Computed values

monoclinic Li$_3$InCl$_6$ / r²SCAN+rVV10 / volumetric mass density 2.83 g/cm^3 / energy relative to competing phases 3 meV atom⁻¹ / cohesion energy 3.40 eV atom⁻¹
ScNi$_4$Be$_8$ (I4/mmm, tetragonal) / r2SCAN / volumetric mass density 4.65 g/cm^3 / cohesion energy 4.38 eV atom⁻¹ / Fermi-level density of states 0.50 per eV per atom
BaPt$_3$Be$_2$ (P6/mmm, hexagonal) / r2SCAN / volumetric mass density 12.58 g/cm^3 / energy relative to competing phases 3 meV atom⁻¹ / cohesion energy 5.25 eV atom⁻¹ / Fermi-level density of states 0.31 per eV per atom
Li$_3$LuF$_6$ (C2/m, monoclinic) / r²SCAN+rVV10 / volumetric mass density 4.77 g/cm^3 / energy relative to competing phases 95 meV atom⁻¹ / cohesion energy 5.09 eV atom⁻¹
Hg$_2$Cd (I4/mmm, tetragonal) / r2SCAN / volumetric mass density 11.89 g/cm^3 / energy relative to competing phases 10 meV atom⁻¹ / Fermi-level density of states 0.28 per eV per atom
LaBi$_3$O$_4$S$_2$ (P2$_1$, monoclinic) / r2SCAN / volumetric mass density 8.11 g/cm^3 / cohesion energy 4.45 eV atom⁻¹
RbCaSb (P4/nmm, tetragonal) / r²SCAN+rVV10 / volumetric mass density 3.40 g/cm^3 / energy relative to competing phases -85 meV atom⁻¹ / cohesion energy 2.94 eV atom⁻¹
Pd$_5$Bi$_3$ (P6$_3$/mcm, hexagonal) / PBE / volumetric mass density 11.59 g/cm^3 / energy relative to competing phases 41 meV atom⁻¹ / cohesion energy 3.51 eV atom⁻¹ / Fermi-level density of states 0.64 per eV per atom
CaGeAs (Cmcm, orthorhombic) / r2SCAN / volumetric mass density 4.06 g/cm^3 / energy relative to competing phases 175 meV atom⁻¹ / cohesion energy 3.63 eV atom⁻¹ / Fermi-level density of states 0.23 per eV per atom
Lu$_2$OBrCl$_5$ (Cm, monoclinic) / r²SCAN+D4 / volumetric mass density 4.23 g/cm^3
ZnCN$_2$ (C2/c, monoclinic) / r2SCAN / volumetric mass density 3.46 g/cm^3 / cohesion energy 4.77 eV atom⁻¹
TaBeAlSi (I$\bar{4}$m2, tetragonal) / r2SCAN / volumetric mass density 7.59 g/cm^3 / cohesion energy 5.30 eV atom⁻¹ / Fermi-level density of states 0.097 per eV per atom
La2CuFeO6 (Fm-3m) / r²SCAN+U / volumetric mass density 7.03 g/cm^3 / energy relative to competing phases 37 meV atom⁻¹
Cs$_2$SnTe$_5$ (I4/mcm, tetragonal) / r2SCAN / volumetric mass density 5.12 g/cm^3 / energy relative to competing phases 1 meV atom⁻¹ / cohesion energy 2.68 eV atom⁻¹
BeAl$_2$O$_4$ (Pnma, orthorhombic) / r2SCAN / volumetric mass density 3.71 g/cm^3 / energy relative to competing phases -16 meV atom⁻¹ / cohesion energy 6.42 eV atom⁻¹ [measured: density = 3.72 g/cm³ (chrysoberyl)]
WSCl4 (I4/m) / r²SCAN+rVV10 / volumetric mass density 4.07 g/cm^3 / cohesion energy 3.64 eV atom⁻¹ [measured: WSCl4 (P-1): density = 3.76 g/cm³ (single crystal, X-ray density, X-ray diffraction)]
Ca$_2$LaH$_2$F$_5$ (Imm2, orthorhombic) / r2SCAN / volumetric mass density 4.12 g/cm^3 / energy relative to competing phases 58 meV atom⁻¹ / cohesion energy 4.99 eV atom⁻¹
LiHg(BF$_4$)F$_2$ (P1, triclinic) / r2SCAN / volumetric mass density 4.40 g/cm^3 / cohesion energy 4.10 eV atom⁻¹
SnI$_2$·2H$_2$O (I$\bar{4}$m2, tetragonal) / rev-vdW-DF2 / volumetric mass density 3.73 g/cm^3 / energy relative to competing phases 71 meV atom⁻¹
tetragonal LiNH$_2$ / r2SCAN / volumetric mass density 1.22 g/cm^3 / energy relative to competing phases -80 meV atom⁻¹ / cohesion energy 3.32 eV atom⁻¹ [measured: density = 1.178 g/cm³ (290.65 K)]
YGe$_2$Br$_6$F (P$\bar{6}$m2, hexagonal) / r²SCAN+rVV10 / volumetric mass density 4.04 g/cm^3 / energy relative to competing phases 253 meV atom⁻¹ / cohesion energy 3.48 eV atom⁻¹
Pt$_3$CuAl$_8$ (I4/mmm, tetragonal) / LDA / volumetric mass density 7.31 g/cm^3 / Fermi-level density of states 0.38 per eV per atom
Y2BeMoO7 (Cm) / r2SCAN / volumetric mass density 4.36 g/cm^3 / energy relative to competing phases 196 meV atom⁻¹ / cohesion energy 6.39 eV atom⁻¹
Mg(ClO$_2$)$_2$ (Ccce, orthorhombic) / r²SCAN+rVV10 / volumetric mass density 2.96 g/cm^3 / energy relative to competing phases 267 meV atom⁻¹ / cohesion energy 2.99 eV atom⁻¹